Computed values

Crystal; Case; Method; Remark; Result
m-HfO₂; nitrogen-tantalum pair (NO–TaHf), charge 0, on the O site with 4 Hf at 2.14 to 2.25 Å, atom: Ta with 1 N at 1.97 Å and 6 O at 1.98 to 2.23 Å, part of the defect; PBEsol ΔSCF on r2SCAN geometries; "such values missed their lab check, which had only other elements; the frozen core may make Ta's shifts 10 to 20% too large"; ΔEB(Ta 4f) relative to Ta_Hf (q = +1) -0.83 eV
amorphous Al2O3 between TaN(001) electrodes with 4.8 more O per nm²; "Ta atom (bonded to 5 N at 2.06 to 2.32 Å and 1 F at 2.21 Å; bonded to the added F; in the electrode's outer plane) at F on O's site (2.1 Å into the amorphous Al2O3 from the electrode's outer plane) in a stack"; PBEsol ΔSCF on r2SCAN geometries; "atoms' shifts narrowly missed their lab check; one small model of the interface; the stack has a lower, rebuilt form"; "EB(Ta 4f, with defect) − EB(Ta 4f, same atom without defect) -0.16 eV; initial-state component of the Ta 4f CLS vs. the same atom in the defect-free cell -0.09 eV; final-state (screening) contribution to the Ta 4f binding energy shift relative to the same atom in the defect-free structure -0.07 eV"